antipolar orthorhombic (Pbca) ZrO2 with N on 1.56% of the anion sites and Cl on 1.56% of the anion sites, σ = 0, Zr32O62NCl supercell by r2SCAN+rVV10 => effective coordination number of chlorine 3.2, mean Cl bond length 2.485 Å